First-principles data

When Lu2BN2 [Cmcm] is calculated with r2SCAN, from the optical spectrum, the plasma energy of the free electrons is 3.29 eV.

When Zr4C2S3 [R3m] is calculated with r2SCAN, from the optical spectrum, the plasma energy of the free electrons is 2.68 eV.